Compound, Symmetry, System, Method, Perpendicular strain ε⊥ along the (112̄0) normal [%]
CrTi₂CN₂, "P3̄m1, #164", -0.75% biaxial strain in the (11-20) plane, PBEsol, 0.436